First-principles data

| Compound | Case | Theory | Remark | Result |
|---|---|---|---|---|
| beta-Ga₂O₃ | Ga-site vacancy adjacent to a substitutional N impurity at the O site, on the Ga site with 4 O neighbours at a mean 1.84 Å and the O site with 3 Ga neighbours at a mean 1.87 Å, net spin 2 μB at charge 0 and 1 μB at charge -1 | HISS | one charge is never the lowest (negative U) | mass-weighted lattice relaxation ΔQ between the 0 and -1 charge states 4.53 amu^½ Å; largest atom displacement on changing charge state, 0/-1 0.41 angstrom |
| amorphous InGaZnO₄ with 6.9 × 10¹⁴ OH groups/cm² | reaction O-H* + Si2H6 → O-SiH3* + SiH4 (first ligand exchange), 1.16 nm² cell | rev-vdW-DF2//r2SCAN+rVV10 | not checked against measurements; one patch of a glass that a learned potential made | ΔE_ads of the pre-reaction complex (negative when bound) -0.48 eV; E(separated products) − E(separated reactants) -1.02 eV; ΔE from infinitely separated reactants to infinitely separated products for the best of the sites tested -1.11 eV; ΔE_rxn from separated reactants to products still adsorbed on the surface -1.34 eV; volatile by-product desorption energy 0.32 eV |